(010) Co2As surface [Amm2], terminated by Co over As
functional: DFT-r2SCAN
mean tensile surface stress (τ11 + τ22)/2: 2.8 N/m